Computed values

- amorphous In-Ga oxide (In:Ga = 1:5), Ga atom (bonded to 4 O at 1.83 to 1.88 Å) (the lower in coupling of 2 such), defect-free, quenched sample 1: r²SCAN (remark: such values missed their lab check; a learned potential made the glass; the sign means little, as η is near 1) ⁷¹Ga NMR quadrupolar coupling parameter C_Q 6.8 MHz, asymmetry parameter η of the electric field gradient tensor 0.93
- 4-layer WSe₂ with AbA CaC BcB CbC stacking, site order: bottom to top, uppercase = anion: rev-vdW-DF2 (remark: not checked against measurements) lattice const. (fixed to the 1L value) 3.299 Å, interlayer binding energy per interface 22.66 meV Å⁻², out-of-plane potential difference (top minus bottom, in vacuum) 106.7 mV, 2D sheet polarization normal to the plane (positive toward the top) 0.945 pC/m
- MnP-type NiSi (110) twin boundary with W in place of Si, solute coverage of 2.94 nm⁻²: r²SCAN + Landauer transport (remark: this method missed its lab check on pure metals' clean boundaries; may not be converged) excess specific resistance relative to the clean boundary 0.79 fΩ m², RA product 1.96 fΩ m², mean reflection coefficient for electrons 54.2 %, areal Landauer conductance 0.2772 ×10¹⁵ S/m²
- hafnium nickel antimonide Hf₆NiSb₂ [No. 189], geometry optimized at the r²SCAN level: r²SCAN+SOC ρ₀λ product along a (constant mean free path approximation) 107 ×10⁻¹⁶ Ω m², resistivity–mean free path product for transport along c, constant-λ approximation 6.91 ×10⁻¹⁶ Ω m², ρλ product (constant mean free path, from the direction-averaged conductivity) 18.4 ×10⁻¹⁶ Ω m²
- Si2H6 adsorbed on Si-terminated C54-TiSi2(111): r²SCAN+rVV10//rev-vdW-DF2 (remark: the same calculation in rev-vdW-DF2 missed its lab check on binding energies; some starts fell apart, so it may be short-lived) harmonic Gibbs free energy of adsorption at 10 Pa and 200 °C 0.55 eV, harmonic Gibbs free energy of adsorption at 10 Pa and 300 °C 0.78 eV, harmonic Gibbs free energy of adsorption at 10 Pa and 400 °C 1.02 eV
- gas-phase ion-pair formation e⁻ + GeH2(NMe2) → GeH2⁻ + NMe2⁺ + e⁻: r²SCAN-D4//ωB97X-D3(BJ) (remark: not checked against measurements; a ground state's spin is unsure; the ion is taken intact, though it has a lower isomer) thermodynamic threshold (T = 0 K) 9.47 eV
- hexagonal La₂O₃ [No. 164], Oᵢ–Oᵢ center, energetically preferred configuration in each charge state: HSE06 (remark: not checked against measurements) ΔEf (q = -2, EF = E_VBM) at a hydrostatic volume change ΔV/V0 = -1.5% 266 meV, ΔEf (q = -2, EF = E_VBM) at a hydrostatic volume change ΔV/V0 = +1.5% -267 meV, formation energy at -2% (001) biaxial strain relative to the unstrained crystal, charge state -2, Fermi level at the valence band maximum 437 meV, formation energy at +2% (001) biaxial strain relative to the unstrained crystal, charge state -2, Fermi level at the valence band maximum -648 meV, formation energy at -1% strain under [100] uniaxial stress relative to the unstrained crystal, charge state -2, energetically most favourable orientation, Fermi level at the valence band maximum -40 meV, formation energy at +1% strain under [100] uniaxial stress relative to the unstrained crystal, charge state -2, energetically most favourable orientation, Fermi level at the valence band maximum -92 meV
- the gas-phase reaction MoOCl4 + Si(OH)(OSiH3)3 → Mo(OSi(OSiH3)3)(OH)Cl4, second reactant: a molecular model of a lone silanol; surface modeled: silica: PW6B95-D3(BJ)//ωB97X-D3(BJ) (ωB97X-V for some structures) (remark: not checked against measurements) enthalpy barrier at 298 K with respect to the free reactants on the singlet potential energy surface 78.0 kJ/mol